DFT results

| Formula | Symmetry | Method | Result |
|---|---|---|---|
| BaAgZn | No. 194 | DFT-r2SCAN | shear modulus 8.5 GPa; elastic modulus (E) 23.6 GPa; transverse contraction ratio 0.39; ρ 5.95 g/cm3; modulus of hydrostatic compression 32.7 GPa; universal anisotropy factor A_U 0.58 |
| Fr₃Ca₂I₂Cl₅ | No. 139 | r²SCAN+rVV10 | m_n* parallel to the (001) plane 0.34 m₀; effective electron mass in the c direction 0.36 m₀ |
| Ta₅W₃ | No. 123 | DFT-r2SCAN | mean atoms-in-molecules (AIM) charge on Ta 0.46 e; mean atoms-in-molecules (AIM) charge on W -0.76 e |
| NaCrPo₂ | No. 164 | r²SCAN+rVV10 | magnetisation μ_0M 0.31 T; spin polarization of the density of states at the Fermi level 99 % |